Q: What does PBEsol give for TiF (P42/mmc) (at 10 GPa)?
A: The N(E) within ~0.2 eV of E_F is 1.010 states/eV per atom and the average band velocity magnitude at E_F is 2.680 10⁵ m/s.

Q: What does PBEsol give for LaPd2As2 (I4/mmm) (+4.5% biaxial strain in the (001) plane)?
A: The N(E) within ~0.2 eV of E_F is 0.335 states/eV per atom, the E_strained − E_unstrained is 26.82 meV/atom and the mean in-plane normal stress in the tension-positive convention is 4.790 GPa.

Q: What does r2SCAN give for LaGa3Te4 (I422)?
A: The N(E) within ~0.2 eV of E_F is 0.361 states/eV per atom.

Task: estimate the PBEsol result for Sr2VSnS6 (P-3m1).
Answer: N(E) within ~0.2 eV of E_F 0.353 states/eV per atom, spin polarization near the Fermi level 94.06 % and largest local magnetic moment (spin contribution) 1.042 Bohr magnetons

Task: estimate the PBE result for TiNiSi2 (P4/mmm) (+0.75% biaxial strain in the (110) plane).
Answer: N(E) within ~0.2 eV of E_F 0.488 states/eV per atom and average band velocity magnitude at E_F 4.057 10⁵ m/s

Q: What does PBEsol+D3(BJ) give for GaAlBi2 (P3m1) (+3% biaxial strain in the (0001) plane)?
A: The N(E) within ~0.2 eV of E_F is 0.062 states/eV per atom.

Q: What does PBE give for SrCuO2 (Cmcm) (-1% biaxial strain in the (001) plane)?
A: The N(E) within ~0.2 eV of E_F is 0.175 states/eV per atom and the E_strained − E_unstrained is 1.899 meV/atom.

Task: estimate the PBEsol result for HfSi3C2Ge2 (P3m1).
Answer: N(E) within ~0.2 eV of E_F 0.346 states/eV per atom

Q: What does PBE give for NbOTe (Cmmm)?
A: The N(E) within ~0.2 eV of E_F is 0.712 states/eV per atom.

Task: estimate the r2SCAN result for PtCu2Al3 (Fmm2).
Answer: N(E) within ~0.2 eV of E_F 0.322 states/eV per atom

Task: estimate the PBEsol result for Co3Mn2S2 (R-3m) (-4.5% biaxial strain in the (0001) plane, other dimensions held).
Answer: N(E) within ~0.2 eV of E_F 0.698 states/eV per atom, spin polarization near the Fermi level 64.40 %, largest local magnetic moment (spin contribution) 3.216 Bohr magnetons, E_strained − E_unstrained 54.72 meV/atom and mean in-plane normal stress in the tension-positive convention -18.02 GPa

Task: estimate the r2SCAN result for Cu2NiSn (Amm2) (+2% biaxial strain in the (001) plane).
Answer: N(E) within ~0.2 eV of E_F 0.407 states/eV per atom